Calculated properties

## low-cristobalite SiO₂ (101) facet terminated by single silanols at 4.9/nm², I atom (in H2IO3Si; bonded to Si; accepting an H bond from O) of the adsorbed product of the step O-SiH2I* + O3 → O-SiHI(OOOH)* (earlier: SiH2I2 binds at O-H and loses I as HI), coverage 0.61 per nm²
PBEsol ΔSCF on r²SCAN+rVV10 geometries results
remark: not checked against measurements; the product may have lower forms
chemical shift ΔEb of the iodine 3d5/2 binding energy relative to iodine bonded to silicon in SiH₂I₂ vapour: -0.16 eV

## clean monoclinic ZrO₂(1̄11) slab, I atom (in I3Ti; bonded to Ti, and to Zr of the surface) of reacted TiI4 (split into I3Ti (on O and Zr) and I (on Zr)), coverage 0.75 per nm²
PBEsol ΔSCF on r²SCAN+rVV10 geometries results
remark: not checked against measurements; other products may be lower
core-level I 3d5/2 binding-energy shift (relative to I bonded to Ti in gaseous titanium tetraiodide): -1.57 eV